Simulation summary

[DFT-HSE06] wurtzite GaN (P63mc), Li on Ga's site next to O on N's site, charge 0, spin 1/2, about Cs symmetry, nucleus: N with 4 Ga at 1.95 to 1.96 Å, 2.99 Å from the atom with the most spin, mean of 2 alike: net p-electron spin within the atom's projector augmented-wave sphere = 0.033 electrons
[DFT-HSE06] θ-Al2O3 (C2/m), N on O's site next to a vacancy of O, charge 0, spin 1/2, on the O site with 3 Al at a mean 1.83 Å and the O site with 4 Al at a mean 1.93 Å, about Cs symmetry, nucleus: O with 3 Al at 1.76 to 1.89 Å, 3.43 Å from the atom with the most spin, mean of 2 alike (remark: this charge is never the stable one): net p-electron spin within the atom's projector augmented-wave sphere = 0.009 electrons